DFT (PBEsol) gives AlGaP2 (P-4m2, no. 115) (1 + 1 superlattice) (remark: doubtful) a m_e* of 0.41 m₀. revPBE+D3 predicts that a 2D slab of plumbous iodide (PbI2) (two layers, parallel, I over I) has an electron affinity χ of 3.7 eV. DFT-LDA gives Ag4CoCuSn2 (Pm, no. 6) (1 + 1 superlattice) a theoretical energy band gap of 0.0 eV. DFT (PBEsol) gives Sn2SeS3 (C2, no. 5) a directional harmonic mean hole mass ⟨1/m_h*⟩⁻¹ of 0.510 m₀. DFT (PBE) gives K2ClBr (R-3m) a volume per atom of 35 A^3/atom. r2SCAN meta-GGA predicts that TaVC2 (P-6m2, no. 187) has a net spin moment of 0.4 Bohr magnetons per atom. DFT (PBE) predicts that Hf3Ta3Ti2 (Pmmm) (1 + 1 superlattice) has an average distance between Hf and its 8 nearest neighbours of 2.950 Å. PET-MAD-S 1.6 (machine-learned potential) predicts that Y2Nb2N4SeS (P-6m2, no. 187) (1 + 1 superlattice) has a formation energy per atom of -1.6 eV per atom. DFT (PBEsol) gives CsRbAu2Te2 (P2/m) (2 + 2 superlattice) a density of 6.474 g cm⁻³, a mean nearest-neighbor separation of 2.957 Å, an a-axis length of 7.238 Å, a b of 5.258 Å, a c-axis length of 11.69 Å and a β (conventional cell) of 90.16 deg. DFT (PBE) predicts that Hf3Zr3O2 (P312, no. 149) (2 + 2 superlattice) (remark: doubtful: the k-mesh, or the interpolation on it, may be too coarse) has a density of states within about 0.4 eV of the Fermi energy of 0.618 states/eV per atom. DFT-LDA gives K4BrClI2 (Cm) (1 + 1 superlattice) a density of 3.171 g cm⁻³, a mean nearest-neighbor separation of 3.173 Å, an a-axis length of 15.22 Å, a b of 4.594 Å, a c-axis length of 8.001 Å and a β (conventional cell) of 100.3 deg. r2SCAN+rVV10 predicts that orthorhombic palladium monosilicide has a density of states within about 0.4 eV of the Fermi energy of 0.255 states/eV per atom. DFT (PBEsol) predicts that C15 HfV2 (Fd-3m, no. 227) has a density of states within about 0.4 eV of the Fermi energy of 1.954 states/eV per atom. r2SCAN meta-GGA predicts that Ru4Zn2SnGe (P4/mmm, no. 123) (2 + 2 superlattice) has a formation energy per atom of 0.0 eV per atom. PBE+D4 predicts that CuAuAgIn (P4/mmm, no. 123) (1 + 1 superlattice) has a density of states within about 0.4 eV of the Fermi energy of 0.278 states/eV per atom. PBE+D3(BJ) predicts that a 2D slab of NbNBr (two layers, turned 180°, Br over N) (remark: doubtful) has a vacuum work function of 4.7 eV. DFT (PBE) gives HfGeZr2O8 (P1, no. 1) (1 + 1 superlattice) a volume per atom of 12 A^3/atom. SevenNet-0 (machine-learned potential) gives YIrMg (Imma, no. 74) a formation energy per atom of -0.5 eV per atom. DFT (PBEsol) predicts that ZnCdHg2S4 (P3m1, no. 156) (1 + 1 superlattice) has a density of 6.196 g cm⁻³, a mean nearest-neighbor separation of 2.454 Å, an a-axis length of 4.046 Å, a c-axis length of 13.37 Å, an average distance between Cd and its 4 nearest neighbours of 2.503 Å and an average distance between Zn and its 4 nearest neighbours of 2.396 Å. DFT-LDA gives a 2D slab of Al2SeS (two layers, parallel, Se over Al) (remark: doubtful) an electron affinity χ of 4.1 eV. r2SCAN meta-GGA predicts that PdAu (P-6m2) has a volume per atom of 16 A^3/atom. DFT-LDA predicts that a sheet of NbSeTe (two layers, turned 180°, Se over a hollow) (remark: doubtful) has a vacuum work function of 5.2 eV. PBE+D3(BJ) predicts that a 2D slab of molybdenum(IV) telluride (MoTe2) (two layers, turned 180°, Te over a hollow) has an a-axis length of 3.505 Å, a mean nearest-neighbor separation of 2.718 Å, a z_max − z_min of the atomic positions of 10.64 Å and a vertical separation of the two layer centers of 7.011 Å. r2SCAN+SOC predicts that SnPbGe2P2As2 (Cm, no. 8) (2 + 2 superlattice) has a theoretical energy band gap of 0.0 eV.